DFT results

r2SCAN meta-GGA predicts that a neutral indium-site vacancy (site 3 of 7) in As<sub>4</sub>In<sub>7</sub>PSb<sub>2</sub> (space group R3m, no. 160) (relative to the pure elements, supercell of 42 atoms) has a formation energy of 2.00 eV.